DFT results

PBEsol run on Cu3 Ni1 Se4 in P-43m, no. 215 finished: DOS within ~0.4 eV of E_F = 0.806 states/eV per atom, modulus of rigidity (Hill average) = 13.30 GPa, isotropic Young's modulus in the Voigt–Reuss–Hill (VRH) scheme = 34.60 GPa, single-crystal elastic constant C11 = 49.18 GPa, single-crystal elastic constant C12 = 18.87 GPa, single-crystal elastic constant C44 = 12.19 GPa
r2SCAN+rVV10 run on B6 Y1 in Pm-3m, no. 221, K incorporated on the Y sublattice (K_Y), 1/4 substitution finished: DOS within ~0.4 eV of E_F = 0.084 states/eV per atom
vdW-DF-cx run on W3O8 in P2/c, Mo substituting for W (site 1 of 2), 1 in 12 finished: DOS within ~0.4 eV of E_F = 0.340 states/eV per atom, spin polarization ratio near the Fermi energy = -11.89 %, net μ_spin per cell = 0.963 Bohr magnetons, largest atomic spin magnetic moment = 1.706 Bohr magnetons
rev-vdW-DF2 run on Hf2Zr2S5Te3 in Pm finished: DOS within ~0.4 eV of E_F = 0.178 states/eV per atom
r2SCAN+rVV10 run on Ag1 Cr4 Te8 Zn1 in F-43m, no. 216 finished: DOS within ~0.4 eV of E_F = 0.260 states/eV per atom, spin polarization ratio near the Fermi energy = 27.46 %, largest atomic spin magnetic moment = 3.259 Bohr magnetons
OFR2 run on Cu4 La1 Pt1 in F-43m, no. 216 finished: DOS within ~0.4 eV of E_F = 0.463 states/eV per atom
LDA run on Au3 Ba2 Pd1 Zn4 in P-4m2, no. 115 finished: DOS within ~0.4 eV of E_F = 0.463 states/eV per atom
HSE06 run on La1 Rh1 Sb2 in C2/m, no. 12 finished: DOS within ~0.4 eV of E_F = 0.598 states/eV per atom